DFT results

At the rev-vdW-DF2//r2SCAN+rVV10 level, RuO4 adsorbed on a full inhibitor layer of 1,2,4-triazole (bound by triazole + OH* → C2H2N3* + H2O; 3.4 per nm²) on amorphous SiO₂ with 4.1 OH/nm² (1.45 nm² supercell) (remark: not checked against measurements; one patch of a glass that a learned potential made; the slab has a lower form) shows a molecular ΔE_ads (negative for binding) of -0.37 eV.
At the rev-vdW-DF2//r2SCAN+rVV10 level, tricarbonyl(trimethylenemethane)ruthenium adsorbed on a full inhibitor layer of bis(dimethylamino)dimethylsilane (bound by SiMe2(NMe2)2 → SiC6H17N2* + ½ H2; 2.0 per nm²), less one molecule per cell, on clean Mo(110) surface (1.54 nm² supercell) (remark: not checked against measurements; the adsorbed molecule has taken so much charge that it has all but reacted; the inhibitors move aside, over an unknown barrier) shows a molecular ΔE_ads (negative for binding) of -4.83 eV.
According to optB88-vdW//r2SCAN+rVV10, HfI4 adsorbed on a full inhibitor layer of 3-hexyne (bound by hexyne → C6H9* + ½ H2; 3.2 per nm²), less one molecule per cell, on clean Ru(0001) surface (1.57 nm² supercell) (remark: not checked against measurements; it binds more strongly between the inhibitors) has a molecular ΔE_ads (negative for binding) of -0.66 eV.
According to rev-vdW-DF2//r2SCAN+rVV10, bis(cyclopentadienyl)dimethylhafnium adsorbed on clean W(110) surface (1.13 nm² supercell) (remark: this method missed its lab check on desorption; the adsorbed molecule has a nearly broken bond) has a molecular ΔE_ads (negative for binding) of -3.79 eV.
At the rev-vdW-DF2//r2SCAN+rVV10 level, Mo(CO)6 adsorbed on a full inhibitor layer of butylamine (bound by BuNH2 → C4H11N*; 1.7 per nm²) on a-Si₃N₄ slab terminated by NH₂ (4.3 nm⁻²) and NH (4.3 nm⁻²) (1.16 nm² supercell) (remark: not checked against measurements; one patch of a glass that a learned potential made; the slab has a lower form) shows a molecular ΔE_ads (negative for binding) of -0.47 eV.
According to ωB97M-V//r2SCAN+rVV10, H2 adsorbed on a full inhibitor layer of acetic acid (bound by AcOH + OH* → C2H3O2* + H2O; 5.4 per nm²) on amorphous Al2O3 with 7.2 OH per nm² (1.11 nm² cell) (remark: r2SCAN+rVV10 missed its lab check on layers' densities and losses; one patch of a glass that a learned potential made; the reference surface relaxed to a lower form; the slab has a lower form) has a molecular ΔE_ads (negative for binding) of -0.12 eV.
At the r2SCAN+rVV10 level, tricarbonyl(trimethylenemethane)ruthenium adsorbed on a full inhibitor layer of thiophene (bound by thiophene → C4H3S* + ½ H2; 3.9 per nm²) on pristine (100) surface of TiN (1.78 nm² supercell) (remark: not checked against measurements) shows a molecular ΔE_ads (negative for binding) of -0.81 eV.
According to r2SCAN+rVV10, bis(cyclopentadienyl)ruthenium adsorbed on clean Cu(111) surface (0.88 nm² supercell) has a molecular ΔE_ads (negative for binding) of -0.81 eV.